porous OSG low-k dielectric (SiCOH) with Si:CH3 = 3:2 (represented by Si27C18O45H54), reaction Si-CH3 + H2S → Si-SH + CH4 of one molecule with one Si-CH3 bond, at one 1.84 Å bond picked as typical, with the attacked Si bonded to O at 1.62, O at 1.62, O at 1.64 and C at 1.84 Å, and the leaving C to H at 1.09, H at 1.09, H at 1.10 and Si at 1.84 Å at angles of 111°, 111° and 111° to the bond | transition-state theory on r2SCAN+rVV10 (remark: not checked against measurements; the glass is a bond-switching model; no tunnelling or back reaction) | log₁₀(k_0/s⁻¹) at 900 °C, with the zero-point term absorbed into the prefactor k_0 11.2
AlAs (F-43m) with Sn on 3.12% of the Al sites (6.8×10²⁰ cm⁻³), periodic array of neutral dopants, at the undoped r2SCAN lattice, no spin-orbit coupling | r2SCAN meta-GGA (remark: not checked against measurements; its carriers are neither clearly free nor bound) | zone-folding-corrected conduction-band group velocity relative to the undoped band's, at the Fermi level that one electron per dopant would give 0.81 | conduction-band unfolding weight at the nominal Fermi energy for one electron per impurity 67 % | proportion of conduction-band wavefunction weight on Sn sites at E_F assuming one electron per dopant 18 % | replaced-atom character of the undoped conduction band at the energy corresponding to a filling of one electron per dopant 1.8 %